Computed values

crystal  system  theory  remark  result
a-SiO2 slab with a surface OH concentration of 4.1 per nm²  reaction O-H* + WF6 → O-WF5* + HF (first ligand exchange), A_cell = 1.45 nm²  HSE06-D3(BJ)//r2SCAN+rVV10  not checked against measurements; one patch of a glass that a learned potential made  adsorption energy before reaction (negative if bound) -0.65 eV; reaction energy (from the separated reactants to the separated products) 0.04 eV; reaction energy (from the separated reactants to the separated products, at the best site found) -0.41 eV; reaction energy (from the separated reactants to the adsorbed products, before desorption) -0.41 eV; desorption energy of the gaseous product 0.46 eV
Cl-terminated Si(001)-(2×1) except at the reaction site  reaction SiCl2(g) → SiCl2* (addition to dangling bonds; the Si atom bridges the two sites) at the two atoms of one dimer (bare Si and bare Si), in-plane supercell area 2.36 nm²  r2SCAN+rVV10  not checked against measurements; one of the step's bonds has already formed  adsorption energy before reaction (negative if bound) -1.69 eV